Computed values

| compound | space group | system | theory | remark | result |
|---|---|---|---|---|---|
| hexagonal TiB2 | P6/mmm, no. 191 | K replacing Ti, rich limits set by the pure elements or spontaneous vacancies, ignoring other compounds | r²SCAN | not checked against measurements; may not be converged with the cell's size | dissolution energy of K from bulk K (Ti-rich) 9.57 eV; dissolution energy of K from bulk K (B-rich) 6.21 eV |
| TiTaN2 | I41/amd | Au on N's site, an ordered alloy | optB86b-vdW on r²SCAN geometries | not checked against measurements | solution energy of Au relative to bulk Au and N2 7.48 eV |
| Mg_i in amorphous Ru50Ti50 | - | relaxed from the largest voids, mean over sites | RPBE on r²SCAN geometries | not checked against measurements; a learned potential made the glass | solution energy relative to bulk Mg 0.65 eV; solution energy at the transition state of the lowest-barrier hop (bulk Mg reference) 1.40 eV |
| cubic NiAl | Pm-3m, no. 221 | vanadium replacing Ni | r²SCAN | not checked against measurements | solution energy of V relative to bulk V and bulk Ni 1.42 eV |